First-principles data

Task: estimate the HSE06 on r²SCAN+rVV10 geometries result for tetragonal (P42/nmc) Hf0.5Zr0.5O2 co-doped with 6.25 at.% Y and 6.25 at.% Ta (cation basis) (stress-free, one quasi-random Hf14Zr14Y2Ta2O64 cell) (remark: not checked against measurements).
Answer: theoretical band gap (counting any defect levels) 5.52 eV

Task: estimate the r²SCAN+rVV10 result for vacancy-compensated, anion-doped Pca2₁ ZrO2 with N on 6.25% of anion sites and 3.12% of O sites empty (stress-free, Zr32O58N4 cell) (remark: not checked against measurements; the polar phase is strongly distorted; a more distorted form of the stress-free polar phase is lower).
Answer: theoretical band gap (counting any defect levels) 3.54 eV

Q: What does HSE06 on r²SCAN+rVV10 geometries give for the tetragonal (P42/nmc) phase of ZrO2 doped with Fe on 12.5% of cation sites, with 3.12% of the O sites vacant for charge compensation (stress-free, one quasi-random Zr28Fe4O62 cell) (remark: not checked against measurements; the tetragonal cell is distorted, and is tetragonal only on average)?
A: The theoretical band gap (counting any defect levels) is 3.66 eV.

Task: estimate the HSE06 on r²SCAN+rVV10 geometries result for the 4H phase of PbSnO3 (stress-free, space group P31c) (remark: not checked against measurements; the 4H hexagonal cell's phonons weren't tested).
Answer: theoretical band gap 3.98 eV

Task: estimate the HSE06 on r²SCAN+rVV10 geometries result for Ga/F co-substituted polar orthorhombic ZrO2, Ga at 3.12% of the cation sublattice and F at 1.56% of the anion sublattice (stress-free, one quasi-random Zr31GaO63F cell, uniform polarization reversal with oxygen crossing the cation planes, through Pbcm).
Answer: theoretical band gap (at the transition state) 5.49 eV

Q: What does r²SCAN+rVV10 give for wurtzite Al0.75Sc0.25N with P on 4.17% of the anion sites (stress-free, one quasi-random Al36Sc12P2N46 cell) (remark: the same calculation in HSE06 missed its lab check)?
A: The theoretical band gap (counting any defect levels) is 3.10 eV.

Task: estimate the HSE06 on r²SCAN+rVV10 geometries result for vacancy-compensated Sc-doped Pca2₁ Hf0.5Zr0.5O2, Sc on 6.25% of cation sites and vacancies on 1.56% of O sites ((001) film at -3% biaxial strain, one quasi-random Hf15Zr15Sc2O63 cell, uniform polarization reversal with the polar and spacer layers swapping roles).
Answer: theoretical band gap (at the transition state) 5.36 eV

Q: What does GGA-PBEsol give for CaSnO3 (calcium stannate) (Pnma) (remark: this method missed its lab check)?
A: The theoretical band gap is 2.60 eV.
Experimentally, it has a band gap of 4.4 eV (orthorhombic perovskite).

Task: estimate the HSE06 on r²SCAN+rVV10 geometries result for an antiparallel-stacked SnS2 bilayer in the AbC AcB configuration (at -2% biaxial strain, sites lettered from the bottom, anions in capitals) (remark: not checked against measurements).
Answer: theoretical band gap 2.28 eV

Q: What does HSE06 on r²SCAN+rVV10 geometries give for Y,Gd-codoped polar orthorhombic (Pca2_1) HfO2 with Y on 3.12% and Gd on 3.12% of the cation sites and compensating vacancies on 1.56% of the O sites (stress-free, one quasi-random Hf30YGdO63 cell, lowest unconstrained path found for polarization reversal in 32 formula units) (remark: 4f levels left out)?
A: The theoretical band gap (at the transition state) is 5.04 eV.

Task: estimate the HSE06 on r²SCAN+rVV10 geometries result for polar orthorhombic (Pca21) Hf0.5Zr0.5O2 with Si on 6.25% of the cation sites ((111) film at -1% biaxial strain, one quasi-random Hf15Zr15Si2O64 cell, uniform polarization reversal with the polar and spacer layers swapping roles) (remark: another path to the same state is lower).
Answer: theoretical band gap (at the transition state) 6.12 eV

Task: estimate the HSE06 on r²SCAN+rVV10 geometries result for calcium-doped HfO2, monoclinic P21/c polymorph, 3.12% cation-site substitution, 1.56% of O sites vacant as compensation (clamped to the polar phase's (001) plane at +2% biaxial strain, in its own lowest orientation, one quasi-random Hf31CaO63 cell) (remark: not checked against measurements).
Answer: theoretical band gap (counting any defect levels) 5.41 eV